Simulation summary

## ordered HfGa₀.₅Al₁.₅ (R3̄m)
DFT-r2SCAN results
a-axis length: 5.251 Å
unit-cell parameter c: 12.73 Å
crystal density: 8.321 g/cm³
average nearest-neighbor distance ⟨dNN⟩: 2.758 Å

## Zn₂CuCdO₄ (P2/m), pressure: 8 GPa
DFT-r2SCAN results
N(E) within ~0.2 eV of EF: 0.416 states/eV per atom